We ran r²SCAN+SOC on a La<sub>Sc</sub> center (next to 8 Mg and 6 Sc) in tetragonal CaMg<sub>5</sub>Sc<sub>4</sub> (space group P4/mmm) (substituted fraction x = 1/16) and found that its substitutional energy is 0.15 eV.
When rhombohedral PdNiCu<sub>2</sub> (space group R-3m) is calculated with HSE06 (remark: doubtful: it includes the strain energy of another functional's geometry), the E<sub>f</sub> is -0.06 eV per atom.